| crystal | space group | theory | result |
|---|---|---|---|
| tetragonal Al₂BaPt₂ | #129 | r²SCAN | theoretical density 9.18 g/cm3; energy relative to competing phases 63 meV atom⁻¹; cohesion energy 5.08 eV per atom; DOS(EF) 0.51 per eV per atom |
| rhombohedral NSr₂ | #166 | r²SCAN | energy width ΔE of the transparent range above the lowest plasmon resonance 0.24 eV; hyperbolic window width ΔE 0.76 eV; C* (CIE L*C*h) 9; lightness index L* 54; colour coordinate a* 1; b* color value (+ yellow, − blue) -9 |